Computed values

CSi [P6_3mc], substitutional As on the Si site at the (6,2) double Shockley stacking fault on the (0001) plane, 4H stacking, Zhdanov indices ordered towards the Si face, total charge +1 e by PBEsol on rescaled r2SCAN geometries (VASP) (remark: not checked against measurements; uncertain by about 0.01 eV from the potential step across the fault) -> segregation energy (on the site nearest the fault plane, negative if bound, from the bulk's cubic site, from the side of the polar fault on which the guest's energy is lower) 0.089 eV, segregation energy (on the lowest site near the fault, negative if bound, from the bulk's cubic site, from the side of the polar fault on which the guest's energy is lower) 0.026 eV
Ru [P6_3/mmc], copper on a ruthenium site at a coherent twin boundary (CTB) on (10-11) by PBEsol on r2SCAN geometries (remark: not checked against measurements) -> segregation energy (on the tighter site in the fault plane, negative if bound) -0.427 eV
Ge [Fd-3m], Na interstitial at the (111) ISF, q = +1 by HSE06 on r2SCAN geometries (VASP) (remark: not checked against measurements) -> segregation energy (on the lowest site in the fault, negative if bound) -0.550 eV
Al [Fm-3m], Al-site Si at the (111) ISF by PBEsol on rescaled r2SCAN geometries (VASP) (remark: not checked against measurements) -> segregation energy (on the site nearest the fault plane, negative if bound) -0.036 eV
AlN [P63mc], Sb on N's site at the prismatic stacking fault on (11-20), with a shift of 1/2[1-101], charge 0 by HSE06 on r2SCAN geometries (remark: not checked against measurements) -> segregation energy (on the site nearest the fault plane, negative if bound) -1.436 eV
Al-terminated NiAl(100) with one Ni atom 1.4 Å below the surface replaced by N, nitrogen relaxes away from the ideal site by RPBE on rescaled rev-vdW-DF2 geometries (remark: the same calculation in rev-vdW-DF2 missed its lab check on pure metals) -> segregation energy (from the like site 4.3 Å deep, negative if this site is favored) -2.35 eV
GaN [F-43m], N-site Ge at the (111) ISF, q = -1 by r2SCAN meta-GGA (remark: not checked against measurements) -> segregation energy (on the site nearest the fault plane, negative if bound, from the side of the polar fault on which the guest's energy is lower) 0.199 eV, segregation energy (on the lowest site near the fault, negative if bound, from the side of the polar fault on which the guest's energy is lower) 0.060 eV
Mo [Im-3m], Mo-site Hf at the energy barrier top for 1/2[1-11] shear on (110) by PBEsol on r2SCAN geometries (remark: not checked against measurements) -> segregation energy (on the site nearest the fault plane, negative if bound) -0.153 eV